Calculated properties

At the DFT-PBEsol level, O on the N site in hexagonal AcN (actinium nitride) (P63mc, #186) (1-in-24 replacement) shows a substitution energy E_sub of -3.46 eV.
At the DFT (LDA) level, the (0001) facet of α-quartz germania (P3221, #154) (9.4 Å thick layer) shows a conduction band minimum below the vacuum level of 5.44 eV.
According to PBE0, a neutral Ge vacancy (site 6 of 11) in Ge11Si (P3m1) (48-atom cell) (remark: doubtful: the step to a band edge, which was taken from another method's bands, may not hold here) has a computed energy separation between the highest filled and lowest empty states of 0.000 eV.
At the WC level, the (010) facet of monoclinic MoW2Ta2 (Cm, #8) (9.0 Å thick layer) shows a computed electronic band gap of 0.00 eV.
According to r²SCAN0, a sheet of CdCl2-type NiCl2 (R-3m) (3 layers) has a largest local magnetic moment (spin contribution) of 1.724 μB.
According to DFT-r2SCAN, a (0001)-cut slab of Si3N4 (silicon nitride) (thickness t ≈ 7 Å) has an ionisation energy of 5.93 eV.
At the DFT-r2SCAN level, a 2D slab of PbSe (lead selenide) shows a hole eff. mass (directional harmonic avg.) of 0.148 mₑ.
According to PET-MAD-S 1.6 (machine-learned potential), YSc2Al3N6 (P2/m) has a formation energy from the elements of -1.54 eV per atom.
According to rev-vdW-DF2, trigonal Al2Ru6Nb3Ti (P-3m1, #164) (remark: doubtful: it includes the strain energy of another functional's geometry) has a formation energy from the elements of -0.56 eV per atom.
According to MS2, monoclinic Al4PAsSb2 (Cm, #8) (remark: doubtful) has a conduction-band effective mass of 0.17 mₑ.
At the LAK level, tetragonal SrCsBrCl2 (P4mm, #99) shows a formation energy from the elements of -2.59 eV per atom.
According to DFT-PBE, the (001) facet of cubic strontium disilicide (8.2 Å thick layer) has a computed electronic band gap of 0.00 eV. Experimentally, bulk SrSi2 (SrSi2 type, P4332) has a band gap of 0.04 eV (thermal gap from carrier density at 180-300 K, Hall carrier density).